First-principles data

## Ca2Au2O3 in Pmm2, no. 25
DFT-r2SCAN results
formation energy: -1.87 eV/atom

## Lu2VO5 in Pnma, no. 62
r2SCAN+U results
formation energy: -3.44 eV/atom

## Au2Al in Pnma
DFT-r2SCAN results
formation energy: -0.27 eV/atom
experiment: Au2Al (γ): formation enthalpy = -104.7 kJ/mol, or -0.3617 eV/atom

## Cs3NaGa4Te6 in C2/m, no. 12
r2SCANh results
formation energy: -0.86 eV/atom

## SrMg2Ge in P4/nmm, no. 129
DFT-r2SCAN results
formation energy: -0.47 eV/atom

## ordered Sn0.5Si0.5O2 in P-421m, no. 113
r2SCAN+rVV10 results
formation energy: -2.34 eV/atom

## Ta2S5 in P21/m, no. 11
r2SCAN+rVV10 results
formation energy: -1.04 eV/atom

## SrSiAs2 in I-42d, no. 122
DFT-r2SCAN results
formation energy: -0.75 eV/atom

## MgNi3P2 in C2/m, no. 12
DFT-r2SCAN results
formation energy: -0.61 eV/atom

## Zn4O2NF in Pc, no. 7
DFT-r2SCAN results
formation energy: -1.30 eV/atom

## copper selenate in Pnma, no. 62
r2SCAN+U+rVV10 results
formation energy: -0.79 eV/atom
experiment: CuSeO4 (phase not stated): formation enthalpy = -114.36 kcal/mol (298 K)

## ZrSi6 in R-3m
DFT-r2SCAN results
formation energy: -0.10 eV/atom

## YFeScCrN4 in Cmc21, no. 36
DFT-r2SCAN results
formation energy: -1.18 eV/atom

## SrSc2IrO6 in P21/c
DFT-r2SCAN results
formation energy: -2.79 eV/atom

## CuCdSbSe3 in P213, no. 198
r2SCAN+rVV10 results
formation energy: -0.27 eV/atom

## VMoC2 in R-3m
DFT-r2SCAN results
formation energy: -0.28 eV/atom

## MgZn2P2 in P-3m1, no. 164
DFT-r2SCAN results
formation energy: -0.48 eV/atom

## Ba2WPN5 in Pnma, no. 62
DFT-r2SCAN results
formation energy: -0.98 eV/atom

## BaIn2AlSn in I4mm, no. 107
DFT-r2SCAN results
formation energy: -0.42 eV/atom

## ordered Sn0.25Si0.75 in P21/c, no. 14
DFT-r2SCAN results
formation energy: 0.07 eV/atom

## Cs2MgGe4 in Pccn, no. 56
DFT-r2SCAN results
formation energy: -0.20 eV/atom

## AuGe2BO6 in P1, no. 1, spin-restricted
DFT-r2SCAN results
formation energy: -1.64 eV/atom

## NbOF in P-1, no. 2, spin-restricted
DFT-r2SCAN results
formation energy: -2.77 eV/atom

## SnWO5 in Pnna, no. 52
r2SCAN+rVV10 results
formation energy: -2.06 eV/atom